Computed values

Ru7Cu [Fm-3m] was studied in DFT-PBEsol, where its G_Hill equals 164.6 GPa, its Young's modulus E in the Hill approximation equals 420.6 GPa, its stiffness matrix element C11 equals 483.9 GPa, its stiffness matrix element C12 equals 230.1 GPa, its stiffness matrix element C44 equals 196.0 GPa and its polycrystalline Poisson's ratio ν (Hill average) equals 0.277.
Within HSE06+BSE, SiS2-type beryllium chloride is found to have a lowest direct exciton binding energy of 1.092 eV, a spectral position of the lowest-energy bright exciton of 7.098 eV and a refractive index at 589 nm including excitonic effects of 1.798. Experiment gives BeCl2 (phase not stated) a refractive index of 1.719 (293 K).
Within r2SCAN+rVV10+SOC, CdSn3TeSSe2 [Amm2, no. 38] is found to have an average DOS within approximately ±0.2 eV of the Fermi level of 0.084 states/eV per atom.
ScZrPd4Ga2 [P-6m2, no. 187] was studied in DFT-r2SCAN, where its average DOS within approximately ±0.2 eV of the Fermi level equals 0.604 states/eV per atom.
HfZr4 [I4/m, no. 87] was studied in DFT-PBEsol, where its bulk elastic modulus equals 98 GPa.
pyrite-type PbO2 [Pa-3] was studied in DFT-r2SCAN, where its unit-cell edge length a equals 5.377 Å, its density ρ equals 10.22 g/cm³ and its average nearest-neighbour interatomic distance equals 2.196 Å. In the lab, PbO2 (P42/mnm) shows a density of 9.3 g/cm³ (specific gravity).
Within GLLB-SC, MoO3-II [P21/m] (+4.5% biaxial strain in the (001) plane) is found to have a calculated band gap Eg of 4.21 eV. In the lab, unstrained MoO3 (Pnma) shows a band gap of 2.9 eV (direct).
In2Ga3Sb2As3 [Imm2, no. 44] was studied in MACE-MPA-0 (machine-learned potential), where its bulk elastic modulus equals 50 GPa.
Rb2KAu3Bi2 [R-3m, no. 166] (pressurized to 1 GPa) was studied in DFT-PBEsol (remark: doubtful), where its mean electronic dielectric constant ε∞ equals 12.73 and its n∞ (orientational average) equals 3.568.
Within DFT-PBEsol, KRhS2 [R-3m, no. 166] is found to have a formation enthalpy of -0.84 eV/atom.
Within DFT-r2SCAN, Zr3AuZn2 [P4mm, no. 99] is found to have a c-axis resistivity–mean free path product of 106.6 10⁻¹⁶ Ω m².
Hf3B4 [Immm, no. 71] was studied in DFT-PBEsol, where its formation enthalpy equals -0.91 eV/atom.
FeB (iron monoboride) [Cmcm, no. 63] (+1.2% isotropic strain within the (001) plane) was studied in r2SCAN+rVV10, where its magnetization M equals 0.98 μ_B/atom. When unstrained FeB (FeB type, Pnma) is measured, the saturation moment per atom is 0.56 μB (bulk magnetic measurements).
NaAcPb2Se2S2 [Imm2, no. 44] was studied in DFT-r2SCAN, where its formation enthalpy equals -1.38 eV/atom.
Cd2Ge2AsP3 [C2, no. 5] (uniaxial strain ∥ [100]: +2%, transverse dimensions constant) was studied in PET-OMat-S (machine-learned potential) (remark: without LO-TO splitting), where its highest-frequency Γ mode without LO–TO splitting equals 338 1/cm.
WCu5 [C2/m] was studied in DFT-r2SCAN, where its average DOS within approximately ±0.2 eV of the Fermi level equals 0.641 states/eV per atom.
InB3P3As [P3m1, no. 156] was studied in HISS, where its cell volume per atom equals 15.2 Å3/atom.
Within DFT-r2SCAN, TlIn4Br5 [Immm, no. 71] is found to have a cell volume per atom of 36.6 Å3/atom.
Within TM, CsRbGeF4Br2 [I-4m2, no. 119] is found to have a cell volume per atom of 26.2 Å3/atom.
Within DFT-HSE06, Ni6In2C [Fm-3m, no. 225] is found to have a calculated band gap Eg of 0.00 eV.
Within PET-OMAD-S (machine-learned potential), BeGaAlSe4 [I-4] (+1.6% biaxial strain in the (001) plane) is found to have a lowest zone-center optical phonon frequency (negative if imaginary) of 89.27 1/cm.
Within r2SCAN+rVV10, YSc2In3Te6 [C2/m, no. 12] is found to have a cell volume per atom of 31.2 Å3/atom.
1T-germanium ditelluride [P-3m1, no. 164] was studied in BEEF-vdW, where its average DOS within approximately ±0.2 eV of the Fermi level equals 0.643 states/eV per atom and its mean Fermi speed equals 9.532 10⁵ m/s.
NbNiSi [Imma] was studied in DFT-HSE06 (remark: without LO-TO splitting), where its highest-frequency Γ mode without LO–TO splitting equals 491 1/cm.